Within r²SCAN on HSE06 geometries, Sb on La's site in hexagonal La2O3 in P-3m1 (charge -1, spin 1/2, about Cs symmetry, nucleus: Sb with 3 O at 2.04 to 2.17 Å, part of the defect and with the most spin) (remark: this charge is never the stable one; the isotropic part lacks core polarization; in a test radical the isotropic part was over 25% off the all-electron value) is found to have an isotropic ¹²¹Sb hyperfine coupling a of 116 MHz and an axial ¹²¹Sb hyperfine coupling b (A∥ = a + 2b) of 384 MHz. Within r²SCAN on HSE06 geometries, Sb on the Hf site (Sb(Hf)) in ordered Hf0.5Zr0.5O2 in Pc, monoclinic (polar orthorhombic phase, Hf and Zr in alternate (001) planes, charge 0, spin 1/2, about C1 symmetry, nucleus: Sb with 6 O at 2.02 to 2.33 Å, part of the defect and with the most spin) (remark: this charge is never the stable one; the isotropic part lacks core polarization; in a test radical the isotropic part was over 25% off the all-electron value) is found to have an isotropic ¹²¹Sb hyperfine coupling a of 15942 MHz and an axial ¹²¹Sb hyperfine coupling b (A∥ = a + 2b) of 83.0 MHz.